| Crystal | Space group | Case | Theory | Remark | Result |
|---|---|---|---|---|---|
| Ge(100)-(2×1):H (one H on each dimer atom) with 4.7 H per nm² replaced by Br | - | removal of one surface atom as GeBr(g), 1.28 nm² surface cell | HSE06//r2SCAN+rVV10 | not checked against measurements; an upper bound | energy required for removal at the least strongly held site found, any ligands being taken from the surface 4.48 eV |
| cubic ceria | - | Ni dopant on a Ce site | r2SCAN | this charge state isn't settled | local magnetic moment on the Ni atom in charge state +5, within its PAW sphere 1.03 μB; local magnetic moment on the Ni atom in charge state +3, within its PAW sphere 0.80 μB; local magnetic moment on the Ni atom in charge state +1, within its PAW sphere 0.79 μB; local magnetic moment on the Ni atom in charge state -1, within its PAW sphere 0.81 μB |
| amorphous gallium-zinc oxide (1:1 Ga:Zn) | - | O atom (bonded to 2 Ga and 1 Zn; 3.35 Å from the defect) at an O vacancy (charge 0; the missing O was bonded to 1 Ga and 3 Zn; nearest metals Zn at 1.5 Å, Zn at 1.6 Å, Zn at 1.9 Å, Ga at 1.9 Å and Zn at 3.7 Å) | r2SCAN | such values missed their lab check; a learned potential made the glass | ¹⁷O quadrupole coupling constant (C_Q) 4.95 MHz; asymmetry parameter of the nuclear quadrupole interaction 0.53 |
| amorphous In-Ga-Zn-O (In:Ga:Zn = 2:1:3) | - | In atom (bonded to 6 O at 2.08 to 2.48 Å), quenched, defect-free, sample ID 6 | LAK on r2SCAN geometries | such values missed their lab check, which had only other elements; a learned potential made the glass | ¹¹⁵In C_Q -206 MHz |
| the reaction N2H4* → NH2NH* + H* on Rh(111) precovered with 1.9 (EtCp) per nm² | - | 1.57 nm² cell | rev-vdW-DF2 | this method missed its lab check on clean surfaces' barriers; the clean surface's cell may differ in width | transition-state energy relative to that on the clean surface, both referenced to the gas phase 0.43 eV |
| beta-silicon nitride | - | Os dopant on a Si site, charge +2, spin 1, about Cs symmetry, nucleus: N with 2 Si at 1.76 to 1.79 Å and 1 Os at 1.86 Å, 1.86 Å from the atom with the most spin, mean of 2 alike | PBEsol on HSE06 geometries | the ground state is unsure | ¹⁴N Fermi contact hyperfine constant 0.83 MHz; nitrogen-14 anisotropic hyperfine parameter (A∥ − a)/2 4.16 MHz; atomic spin population (Voronoi partitioning) 0.210 electrons |
| theta-TaN(0001) terminated by Ta | - | ordered monolayer of the amine C10H6F17N (R-NH2 → RNH2*, R = 1H,1H,2H,2H-perfluorodecyl), packing density 2.69 molecules/nm², 1 per supercell | r2SCAN+rVV10 on rev-vdW-DF2 geometries | not checked against measurements | bare-substrate work function 5.24 eV |
| amorphous indium-zinc oxide (1:2 In:Zn) | - | O atom (neighbours Zn at 1.95 Å (which has 4 O), Zn at 1.97 Å (4 O), In at 2.17 Å (5 O), In at 2.48 Å (6 O)), defect-free, melt-quenched sample 6, broadened by 1 eV, energy scale aligned to the experimental peak of ZnO | LAK with a full core hole on r2SCAN geometries | not checked against measurements; a learned potential made the glass | X-ray absorption cross-section σ at O K-edge peak 1 of 2 0.82 Mb; O K-edge XAS peak cross-section (peak 2 of 2) 0.76 Mb |
| reaction MoCp(CO)2(NO)* → MoCp(CO)(NO)* + CO* on Mo(321) precovered with 10.8 H per nm² | - | surface cell area 1.67 nm² | harmonic transition-state theory on r2SCAN+rVV10//rev-vdW-DF2 | the same calculation in rev-vdW-DF2 missed its lab check on clean surfaces' barriers; may be too fast, as any rise to the separated fragments isn't counted | log10 of the reactive sticking coefficient at 300 °C, neglecting site blocking by the layer 0.0 |
| amorphous Ga-Zn oxide (Ga:Zn = 2:1) | - | O atom (bonded to 2 Ga and 1 Zn at 1.82 to 2.12 Å), defect-free, quenched sample 5 | r2SCAN with semicore states | such values missed their lab check; a learned potential made the glass; the sign means little, as η is near 1 | ¹⁷O quadrupole coupling constant (C_Q) 4.73 MHz |
| ditantalum nitride | P-3m1, no. 164 | freestanding 2.94-nm-thick (0001)-oriented thin film, atomic layers: 18, termination: Ta on N (both faces), unrelaxed first interlayer spacing: 1.26 Å, temperature: 300 K, current direction: [11-20] | r2SCAN | not checked against measurements | G_ball/W 21.0 G₀/nm; ballistic electrical conductance divided by cross-section area 0.555 ×10¹⁵ S/m²; ballistic conductance per unit area relative to bulk 0.789; (σ/τ)/(σ/τ)_bulk at equal constant τ 0.573 |
| amorphous indium-zinc oxide (5:1 In:Zn) | - | O atom (bonded to 3 In and 1 Zn; 3.66 Å from the defect) at an O vacancy with one H 2.8 Å away (charge -1; as H on metal; the missing O was bonded to 2 In and 1 Zn; the metals nearest to the vacant site are In at 1.8 Å, Zn at 1.9 Å, In at 2.5 Å, Zn at 2.7 Å and In at 3.6 Å) | r2SCAN | such values missed their lab check; a learned potential made the glass; it may ionize in a larger cell; metals trap two of the electrons, and in HSE06 such forms are almost never as stable as charge +1 | ¹⁷O quadrupole coupling constant (C_Q) 3.02 MHz; asymmetry parameter of the nuclear quadrupole interaction 0.26 |
| alpha-Al2O3 | R-3c | Pt on Al's site, charge -1, spin 1, about C3 symmetry, nucleus: Al with 6 O at 1.81 to 1.99 Å, 3.59 Å from the atom with the most spin, mean of 3 alike | DD-PBE0 on HSE06 geometries | - | ²⁷Al CQ -4.57 MHz; atomic spin population (Voronoi partitioning) 0.002 electrons |
| Si(100)(2×1) with 0.5 ML OH and 0.5 ML H paired on each dimer, with OH confined to one side of the row | - | surface Si atom (bonded to O and 2 Si, and to O of the adsorbate; 1.4 Å below the adsorbate-free surface's top heavy atom) beside reacted Co(CO)3(NO) (turned into C3HCoNO4 (with H from the slab, on Si)), areal coverage of 0.85 per square nanometer | r2SCAN on r2SCAN+rVV10 geometries | the surface is metastable, as it has a lower form; other products may be lower | Bader charge on Si in the ground state 1.51 e; Bader charge on Si in the core-hole state, including the charge of the hole 0.84 e |
| α-cristobalite SiO2(101) surface with 4.9 NH2/nm² | - | reaction N-H* + ZrCp(NMe2)3 → N-Zr(C5H5)(NMe2)2* + HNMe2 (first ligand exchange), 1.63 nm² supercell | r2SCAN+rVV10 | the surface is metastable, as it has a lower form | highest occupied orbital energy E_HOMO of the unreacted slab (vacuum level at zero) -5.93 eV; lowest unoccupied energy level of the starting slab with respect to vacuum -0.50 eV; Δμ⊥ per cell (TS minus unreacted surface, positive toward vacuum) -0.34 e Å; net Hirshfeld charge on the reacting H centre at the saddle point 0.05 e |
| (0001) face of hexagonal-phase La2O3 after hydroxylation, with OH at an areal density of 10.0 nm⁻² | - | Cl atom (bonded to Hf, and to La of the surface) of intact adsorbed HfCl4, areal coverage of 0.83 per square nanometer | r2SCAN ΔSCF on r2SCAN+rVV10 geometries | not checked against measurements; one of several forms of this termination; the surface is metastable, as it has a lower form; a bond of the surface opens | initial-state contribution to the Cl 2p3/2 core-level shift relative to Cl bonded to Hf in gas-phase HfCl4 -2.55 eV |
| diffusion of the pair of substitutional Mg and a vacancy on Al sites along the coincidence interface of Al3Sc(111) with O-terminated α-quartz SiO2(0001) | - | 3:4 supercell match, relative rotation 30°, with the strain (1.7% and 1.7%) applied to SiO2 | PBEsol | the same calculation in r2SCAN missed its lab check; an idealized interface; a lower structure may exist | E_seg relative to the same defect in bulk Al3Sc (negative = bound) -3.01 eV |
| amorphous indium-gallium oxide (1:2 In:Ga) | - | 12 non-hydroxyl O atoms (those within 4 Å of the defect) at interstitial H (charge +1; as a hydroxyl; nearest metals Ga at 2.5 Å, In at 2.6 Å, Ga at 2.7 Å, Ga at 2.8 Å and In at 3.2 Å) | r2SCAN | not checked against measurements; a learned potential made the glass; without the cell's charged background, about 0.2 eV higher per unit of positive charge | mean initial-state O 1s core-level shift (CLS) in binding energy vs. the same atoms without the defect 0.15 eV |
| gaseous Te(NH2)2 | - | name: diamidotellurium | G0W0@ωB97X-D3(BJ)//ωB97X-D3(BJ) | not checked against measurements | ionization energy of occupied level 2, counted from the highest, degenerate levels grouped 9.7 eV; ionization energy of occupied level 3, counted from the highest, degenerate levels grouped 11.0 eV; ionization energy of occupied level 4, counted from the highest, degenerate levels grouped 11.7 eV; ionization energy of occupied level 5, counted from the highest, degenerate levels grouped 14.5 eV; ionization energy of occupied level 6, counted from the highest, degenerate levels grouped 16.7 eV; ionization energy of occupied level 7, counted from the highest, degenerate levels grouped 19.5 eV |
| gas-phase dissociative ionization e⁻ + PH(NEt2)2 → PH(NEt2) + NEt2⁺ (rearranged) + 2 e⁻ | - | - | r2SCAN-D4//ωB97X-D3(BJ) | not checked against measurements | reaction threshold energy from thermochemistry at 0 K 7.70 eV |
| Ni(CH2CHCH2)Cp adsorbed on Ni-terminated δ-Ni2Si(100) (axes b < a < c) precovered with 13.4 Si per nm² | - | 1.05 nm² cell | optB88-vdW//rev-vdW-DF2 | the same calculation in rev-vdW-DF2 missed its lab check on clean surfaces; it binds differently on the clean surface | change in adsorption energy relative to the clean surface (positive = weaker binding) 0.77 eV |
| ordered Hf0.5Zr0.5O2 | Pc, no. 7 | Al dopant on a Hf site complexed with a Ti dopant on a Hf site, polar orthorhombic phase, Hf and Zr in alternate (001) planes, charge -2, spin 1/2, about C1 symmetry, nucleus: Ti with 6 O at 1.98 to 2.19 Å, part of the defect and with the most spin | DD-PBE0 on HSE06 geometries | not checked against measurements | CQ(⁴⁷Ti) 44.0 MHz |
| LaF3(0001) | - | ligand transfer F* + HBr → Br* + HF, which hands Br to a top La atom (originally bonded to 9 F), 1.33 nm² cell | HSE06-D3(BJ)//r2SCAN+rVV10 | r2SCAN+rVV10 missed its lab check on barriers; a lower path may exist | energy barrier from the adsorbed state 0.05 eV; ETS − E_separated reactants -0.48 eV; reverse activation barrier relative to the adsorbed products 0.42 eV |
| gas-phase abstraction W((CH3)3CN)2(N(CH3)2)2 + CH3 → W((CH3)3CN)2(CH3NCH2)(N(CH3)2) + CH4 | - | - | transition-state theory with Eckart tunneling on ωB97M-V//ωB97X-D3(BJ) | not checked against measurements | log10 of the high-pressure-limit rate constant (cm³ molecule⁻¹ s⁻¹) at 100 °C -17.8; log10 of the high-pressure-limit rate constant (cm³ molecule⁻¹ s⁻¹) at 200 °C -17.0; log10 of the high-pressure-limit rate constant (cm³ molecule⁻¹ s⁻¹) at 300 °C -16.4; log10 of the high-pressure-limit rate constant (cm³ molecule⁻¹ s⁻¹) at 400 °C -16.0 |